Calculated properties

r2SCAN+U predicts that Ac3Zn2CoO9 [No. 164] has a spin polarization P at the Fermi energy of 98 %.